{"compound": "PdP2 (palladium diphosphide)", "space_group": "C2/c, monoclinic", "system": "on the lattice of NiP2", "method": "PBE", "calculated band gap [eV]": 0.46}
{"compound": "IrNi7Si8", "space_group": "Cm, monoclinic", "system": "+3% biaxial strain in the (001) plane", "method": "GFN1-xTB (tight binding)", "remark": "doubtful: it relaxed to a cell whose proportions differ from the given one's by over 8%", "energy relative to the unstrained cell [meV/atom]": 10.52, "mean in-plane stress, positive in tension [GPa]": 3.729}
{"compound": "GaYP2", "space_group": "P3m1", "method": "PBE", "hole mass (harmonic mean over directions) [m_e]": 1.566, "elastic constant C11 [GPa]": 76.92, "elastic constant C12 [GPa]": 34.30, "elastic constant C13 [GPa]": 43.67, "elastic constant C33 [GPa]": 108.0}
{"compound": "ordered Mg0.5Zn0.5O", "space_group": "R3m, rhombohedral", "system": "+2.4% biaxial strain in the (0001) plane", "method": "PBEsol", "lattice constant a [Å]": 3.309, "lattice constant c [Å]": 30.97, "density [g/cm³]": 4.129, "mean distance to the nearest neighbour [Å]": 1.985, "shortest distance from Zn to its first shell of neighbours [Å]": 1.982, "longest distance from Zn to its first shell of neighbours [Å]": 2.005}
{"compound": "NiCu2Al", "space_group": "R-3m", "method": "PET-OMat-S (machine-learned potential)", "shear modulus (Hill average) [GPa]": 52.56, "Young's modulus (Hill average) [GPa]": 139.9, "elastic constant C11 [GPa]": 204.7, "elastic constant C12 [GPa]": 100.0, "elastic constant C13 [GPa]": 94.27, "elastic constant C33 [GPa]": 256.1}
{"compound": "Bi3InS3Se3", "space_group": "R3m, rhombohedral", "system": "-1% biaxial strain in the (001) plane", "method": "PBE+D3(BJ)", "hole mass (harmonic mean over directions) [m_e]": 0.558, "energy relative to the unstrained cell [meV/atom]": 1.610, "mean in-plane stress, positive in tension [GPa]": -0.966}
{"compound": "AlMoN2", "space_group": "R-3m, rhombohedral", "method": "LDA", "remark": "doubtful: it includes the strain energy of another functional's geometry", "energy of formation [eV/atom]": -1.35}
{"compound": "Al2TeSe", "system": "sheet", "method": "PBEsol", "remark": "doubtful", "ionization energy [eV]": 5.21}